Simulation summary

With PBEsol, we obtain for orthorhombic Al1 As1 In1 P1 (Pmm2, no. 25) a transverse speed of sound in a polycrystal of 2.855 km/s and an elastic Debye temperature of 328.5 K.

With GLLB-SC, we obtain for tetragonal Ge1 In2 N4 Zn1 (I-42m, no. 121) a calculated smallest direct gap of 1.156 eV.

Calculations on cubic Ag1 Sn2 (Fm-3m, no. 225) ((111) plane strained biaxially by -1.6%) with HSEsol yield a calculated band gap of 0.00 eV.

Calculations on ZrGaAl (Pmma) with HISS yield a calculated band gap of 0.00 eV.

With PBEsol, we obtain for orthorhombic Ba1 Cd1 Cu2 Zn1 (F222, no. 22) a density of states within about 0.4 eV of the Fermi level of 0.512 states/eV per atom.

With LDA, we obtain for tetragonal As1 Mg2 Na2 P1 (P4mm, no. 99) a hole mass (harmonic mean over directions) of 0.302 m_e.

With PBEsol, we obtain for orthorhombic In3 Ir2 Ti1 Zr2 (Amm2, no. 38) (remark: doubtful) a density of states within about 0.2 eV of the Fermi level of 0.368 states/eV per atom.

Calculations on Cs3TaS4 (I-43m) with HSE06 yield a lowest optical phonon at the zone centre (negative if imaginary) of 23.08 cm⁻¹.

With r2SCAN0, we obtain for tetragonal ordered Mg0.5Zn0.5O (P4/nmm, no. 129) a calculated band gap of 5.04 eV. Experiment gives Mg0.5Zn0.5O (alloy) a band gap of 4.5 eV (film).

Calculations on Ti5Ru (Cmmm) (+3% uniaxial strain along [100]) with r²SCAN yield a density of states within about 0.2 eV of the Fermi level of 1.148 states/eV per atom, an energy relative to the unstrained cell of 8.182 meV/atom and a uniaxial stress, positive in tension of 5.438 GPa.

Calculations on trigonal Bi2 Cd2 Sr1 (P-3m1, no. 164) with BEEF-vdW yield a calculated band gap of 0.00 eV.

Calculations on rhombohedral Co1 Ge1 La2 (R3m, no. 160) (same cell size and shape as La2CoSi) with r2SCAN+rVV10 yield a density of states within about 0.2 eV of the Fermi level of 0.969 states/eV per atom and a mean Fermi velocity of 2.541 10⁵ m/s.

With PBEsol, we obtain for triclinic Al1 Bi4 In4 Sb1 (P1, no. 1) an energy of formation of 0.04 eV/atom.

Calculations on monoclinic P3 Sb1 Si2 Zn2 (C2, no. 5) with SevenNet-l3i5 (machine-learned potential) (remark: without LO-TO splitting) yield a top optical phonon of 407 cm-1.

Calculations on cubic Ba2 Ga1 Nb1 O6 (Fm-3m, no. 225) with r²SCAN (remark: doubtful) yield a hole mass (harmonic mean over directions) of 1.320 m_e.

Calculations on monoclinic Cl2 F4 Hf1 K2 (C2/m, no. 12) with r²SCAN yield a mean electronic relative permittivity of 2.312 and a long-wavelength refractive index (mean over directions) of 1.520.

With PET-OMat-S (machine-learned potential), we obtain for MgZn3Ge4As8 (P1) (on the lattice of MgZn3Si4As8) a lowest optical phonon at the zone centre (negative if imaginary) of 44.37 cm⁻¹.

Calculations on orthorhombic Ag1 K2 Sb1 (Cmcm, no. 63) with r²SCAN yield a density of 3.731 g/cm³, a mean distance to the nearest neighbour of 3.141 Å, a lattice constant a of 10.49 Å, a lattice constant b of 8.337 Å, a lattice constant c of 6.267 Å and a mean distance from K to its 15 nearest neighbours of 3.903 Å.

With PBEsol, we obtain for cubic Cu2 Gd1 Mg1 (Fm-3m, no. 225) a bulk modulus of 75 GPa.

With PET-OMat-S (machine-learned potential), we obtain for tetragonal Cu1 Mg1 Pd2 (P4/mmm, no. 123) a bulk modulus of 119 GPa.

Calculations on NaY2AgSe4 (P2/m) (at 4 GPa) with HSE06 yield a calculated band gap of 2.32 eV.

Calculations on monoclinic Ba1 S1 Se2 (Cc, no. 9) with LDA (remark: doubtful: it relaxed to a cell whose proportions differ from the given one's by over 8%; without LO-TO splitting) yield a top optical phonon of 287 cm-1.

Calculations on monoclinic Li2 O4 Pt1 Rb2 (C2/m, no. 12) (same cell size and shape as K2Li2PtO4) with HSE06 yield a calculated band gap of 2.97 eV.

Calculations on hexagonal Bi1 Hf2 N1 (P63/mmc, no. 194) with HSE06 yield a calculated band gap of 0.00 eV.